compound & system & theory & remark & result \\
\hline
amorphous phase of InGaZnO$_{4}$ (3 K/ps quench) & In atom (with a share of the trapped electrons; neighbours O at 2.07, 2.10 and 2.36 Å; nearest metal In at 2.93 Å; 1.79 Å from the defect) at an O vacancy holding one H (charge -1; as H on metal; the missing O was bonded to 2 In and 1 Zn; nearest metals In at 1.8 Å, In at 1.8 Å, Zn at 2.0 Å, Ga at 3.0 Å and Ga at 3.4 Å) & r²SCAN & such values missed their lab check, which had only other elements; a learned potential made the glass; metals trap two of the electrons, and in HSE06 such forms are almost never as stable as charge +1 & C_Q (e²qQ/h) of ¹¹⁵In 387 MHz; asymmetry η$_{Q}$ of the quadrupole coupling tensor 0.70 \\
amorphous multicomponent oxide with In, Ga and Zn cations in a mole ratio of 3:1:2 & In atom (bonded to 5 O; to 6 O without the defect; 3.68 Å from the defect) at interstitial H (charge -1; as a hydroxyl; nearest metals Zn at 2.3 Å, Zn at 2.5 Å, In at 2.6 Å, In at 2.6 Å and In at 2.9 Å) & LAK on r²SCAN geometries & such values missed their lab check, which had only other elements; a learned potential made the glass; it may ionize in a larger cell; metals trap two of the electrons, and in HSE06 such forms are almost never as stable as charge +1 & C_Q (e²qQ/h) of ¹¹⁵In 192 MHz \\
amorphous multicomponent oxide with In, Ga and Zn cations in a mole ratio of 10:1:1 & In atom (bonded to 5 O; 2.56 Å from the defect) at an O vacancy (charge +2; the missing O was bonded to 3 In; nearest metals In at 1.9 Å, In at 2.2 Å, In at 2.6 Å, In at 3.5 Å and In at 3.7 Å) & HSE06 on r²SCAN geometries & such values missed their lab check, which had only other elements; a learned potential made the glass; the structure isn't a minimum in HSE06; includes a lasting rearrangement of the glass & C_Q (e²qQ/h) of ¹¹⁵In -336 MHz \\
amorphous In-Ga-Zn oxide (In:Ga:Zn = 3:1:1) & In atom (bonded to 5 O; 3.63 Å from the defect) at an O vacancy (charge +2; the missing O was bonded to 3 In; nearest metals In at 2.2 Å, In at 2.2 Å, In at 2.7 Å, In at 3.4 Å and In at 3.6 Å) & r²SCAN & such values missed their lab check, which had only other elements; a learned potential made the glass; includes a lasting rearrangement of the glass & C_Q (e²qQ/h) of ¹¹⁵In 293 MHz; asymmetry η$_{Q}$ of the quadrupole coupling tensor 0.36 \\
amorphous multicomponent oxide with In, Ga and Zn cations in a mole ratio of 4:1:1 & In atom (bonded to 6 O at 2.13 to 2.41 Å), melt-quench model no. 1, without defects & LAK on r²SCAN geometries & such values missed their lab check, which had only other elements; a learned potential made the glass; the sign means little, as η is near 1 & C_Q (e²qQ/h) of ¹¹⁵In 145 MHz \\
amorphous In2O3 & In atom (bonded to 5 O and 1 H; to 6 O without the defect; 2.06 Å from the defect) at an O vacancy holding one H (charge +1; as H on metal; the missing O was bonded to 4 In; nearest metals In at 1.9 Å, In at 2.2 Å, In at 2.3 Å, In at 2.5 Å and In at 3.7 Å) & HSE06 on r²SCAN geometries & such values missed their lab check, which had only other elements; a learned potential made the glass & C_Q (e²qQ/h) of ¹¹⁵In 361 MHz \\
amorphous oxide of In and Ga in the atomic ratio 3:1 & In atom (bonded to 5 O at 2.02 to 2.30 Å), melt-quench model no. 4, without defects & r²SCAN & such values missed their lab check, which had only other elements; a learned potential made the glass & C_Q (e²qQ/h) of ¹¹⁵In -260 MHz; asymmetry η$_{Q}$ of the quadrupole coupling tensor 0.10 \\
amorphous multicomponent oxide with In, Ga and Zn cations in a mole ratio of 2:1:1 & In atom (bonded to 5 O; to 6 O without the defect; 2.29 Å from the defect) at an O vacancy (charge +2; the missing O was bonded to 2 In and 2 Zn; nearest metals Zn at 1.8 Å, Zn at 2.1 Å, In at 2.3 Å, In at 2.7 Å and Ga at 3.3 Å) & HSE06 on r²SCAN geometries & such values missed their lab check, which had only other elements; a learned potential made the glass; includes a lasting rearrangement of the glass & C_Q (e²qQ/h) of ¹¹⁵In 207 MHz \\